DFT results

Task: estimate the HSE06 hybrid DFT result for CsRb2At3 [P-3m1].
Answer: cell length a 5.472 Å, lattice parameter c 13.44 Å, crystal density 4.450 g/cm3, average nearest-neighbor distance ⟨d_NN⟩ 3.851 Å and mean Rb–neighbor distance (6 nearest neighbors) 3.829 Å